Formula, Case, Method, Remark, Result
gas-phase dissociative ionization e⁻ + i-C3F7OCH3 → CF3CF(O)CF3 + CH3⁺ + 2 e⁻, parent molecule: heptafluoroisopropyl methyl ether, B2GP-PLYP-D3(BJ)//ωB97X-D3(BJ), this method's mean absolute error is over its lab check's limit, thermodynamic threshold energy at 0 K 13.46 eV
rutile SnO₂, Ag_Sn defect, r2SCAN, the spin is unsure, "number of unpaired electrons (q = +1) 0.0; number of unpaired electrons (q = 0) 1; number of unpaired electrons (q = -1) 2; m_loc(Ag), q = 0, PAW-sphere projection 0.34 Bohr magnetons; m_loc(Ag), q = -1, PAW-sphere projection 0.82 Bohr magnetons"
amorphous InGaZnO₄ with 6.9×10¹⁴ OH/cm², "tetrakis(dimethylamido)hafnium adsorbed on a full inhibitor layer of aniline (bound by aniline + OH* → C6H6N* + H2O; 4.3 per nm²), lateral cell area 1.16 nm², under 10 Pa of gas", transition-state theory on rev-vdW-DF2//r2SCAN+rVV10, not checked against measurements; one patch of a glass that a learned potential made; the slab has a lower form; with estimated vibrations, "log10 θ_eq of the intact molecule at 250 °C, neglecting reactions -9.4"
"polar orthorhombic (Pca21) HfO2 with Gd on 12.5% of the cation sites, Ti on 6.25% of the cation sites and compensating vacancies on 3.12% of the O sites", "stress-free, one quasi-random Hf26Gd4Ti2O62 cell, single domain, axis 1 the long one and 3 along the polarization as counted from fluorite", r2SCAN+rVV10, not checked against measurements; the polar phase is strongly distorted, C11 366 GPa; C22 394 GPa; C33 394 GPa; C23 133 GPa; C13 115 GPa; C12 149 GPa
"W native oxide, modeled as a-WO₃ with 4.1 OH/nm²", "reaction O-H* + MoCp2H2 → O-MoH2(C5H5)* + CpH (MoCp2H2 = bis(cyclopentadienyl)dihydridomolybdenum), supercell area of 1.46 nm²", optB88-vdW//r2SCAN+rVV10, not checked against measurements; one patch of a glass that a learned potential made, "ΔE, separated reactants → adsorbed products -0.94 eV; reaction energy from the separated reactants to the separated products 0.33 eV; desorption energy of the gaseous by-product 1.27 eV"
bixbyite In₂O₃, "(Si_In–Hᵢ) defect complex, charge +2, C1 symmetry, atom: the defect's Si, with 4 O as neighbours", r2SCAN, -, maximum eigenvalue of the atom's 3×3 on-site Hessian block (all other atoms frozen) 37.0 eV/Å²; intermediate principal value of the onsite force-constant tensor Φ_ii (all other atoms clamped) 34.7 eV/Å²; on-site force constant along the softest direction (all other atoms fixed) 26.8 eV/Å²
interstitial H in amorphous Ga-Zn oxide (Ga:Zn = 1:2), 156-atom sample no. 5, DD-PBE0, "a learned potential made the glass; the activation energy is too high, to judge by measurements", "long-range migration barrier from the lowest-energy site, charge state +1 1.45 eV"
Co(CH₃CH(CH₂)NC(CH₃)NCH(CH₃)CH₃)* on Al/Co-terminated CoAl(110), -, rev-vdW-DF2, the program warned about an electronic state, internal C-H bond length of the adsorbate 1.20 angstrom; d_max(C-C) within the adsorbate 1.55 angstrom; longest carbon-nitrogen bond length in the adsorbate 1.48 angstrom; internal Co-N bond length of the adsorbate 1.93 angstrom
Rh2 cluster adsorbed on the clean (-111) surface of monoclinic HfO₂, "most stable structure located, not reacted with the substrate", HSE06+D3(BJ)//r2SCAN+rVV10, the same calculation in r2SCAN+rVV10 missed its lab check, "per-atom atomization energy of the supported cluster, to free atoms and the bare surface 2.95 eV"
reaction Rh(Me-amd)(CO)2(g) + 2 NH3(g) → Rh(s) + 4 HCN(g) + 2 CO(g) + 11/2 H2(g), "Me-amd: N,N'-dimethylacetamidinate", CCSD(T) with measured sublimation enthalpies, -, reaction enthalpy at 298 K 6.41 eV
O vacancy with added N near the amorphous Al₂O₃/amorphous InGaZnO₄ interface, at a depth of 5.1 Å in amorphous Al₂O₃ from interface 2, HSE06, one site in one model; this method missed its lab check, "isotropic N-14 hyperfine coupling constant of the atom with the largest spin density, charge state +4 45.9 MHz"
isolated Ga⁰–In⁰ atom pair, "lowest electronic state found, classical scattering, repulsive part of the potential, vs. center-of-mass energy", scalar-relativistic LDA, not checked against measurements, transport cross section at 100 eV 4.43 Å²; transport cross section at 300 eV 2.87 Å²; transport cross section at 1000 eV 1.57 Å²; transport cross section at 3000 eV 0.827 Å²
Zr(NEtMe)4 adsorbed on α-cristobalite SiO2(101) with 4.9 Si-CH3 per nm², "adsorbed as the whole molecule, 0.61 per square nanometre", r2SCAN+rVV10, -, "Q_Bader(adsorbate), net 0.01 e; adsorption-induced vacuum level shift 0.08 eV"
the gas-phase dissociation W(CO)5(NCMe)⁻ (in loosely held pieces) → W(CO)4(NCMe)⁻ + CO, NCMe: acetonitrile, ωB97M-V//ωB97X-D3(BJ), not checked against measurements, 0 K dissociation energy 1.58 eV
Σ3 asymmetric tilt grain boundary joining (441) and (225) planes about a [1-10] tilt axis in CsCl-type IrAl, -, RPBE, not checked against measurements, grain boundary formation energy 1.215 J/m^2
O adlayer on the Si-terminated Mo₃Si(110) surface, A = 1.35 nm², r2SCAN+rVV10//rev-vdW-DF2, not checked against measurements; the surface itself rearranges, "integral formation energy per adsorbate at 11.8 nm⁻², referred to gaseous O₂ -3.37 eV; integral formation energy per adsorbate at 14.8 nm⁻², referred to gaseous O₂ -3.31 eV; integral formation energy per adsorbate at 16.3 nm⁻², referred to gaseous O₂ -3.25 eV; integral formation energy per adsorbate at 20.7 nm⁻², referred to gaseous O₂ -3.02 eV"